First-principles data

Q: What does MS1 give for NbCo2NiSi5 in P3m1 (+1.5% uniaxial strain along [1-100])?
A: The computed band gap is 0.00 eV.

Task: estimate the GW (G0W0 from LDA) result for ScF3 in Pm-3m (-2% uniaxial strain along [110]).
Answer: computed band gap 11.17 eV

Q: What does SOGGA give for ZrNi₂Al₅ in I4/mmm?
A: The computed band gap is 0.00 eV.

Q: What does DFT-PBEsol give for CdGaAlSe₂TeS in P1 (on the lattice of MgGaAlSe2TeS)?
A: The computed band gap is 1.44 eV.